Compound, System, Method, Remark, Segregation energy relative to dopants at the film center (negative when segregation is favored) [eV per N]
"slab model of the tetragonal HfO₂ (101) surface (P42/nmc, free-standing, 6 cation layers)", "indexed on a 3.6 × 3.6 × 5.2 Å cell, bare, doped with 1 N for O and 1 F for O per 45 Å² cell, dopants in the second cation layer", one-shot HSE06 on r2SCAN+rVV10 orbitals and geometries, the same calculation in r2SCAN+rVV10 missed its lab check; includes the doped film's leaving its phase; the doped film is only metastable with the dopants in the middle, -1.434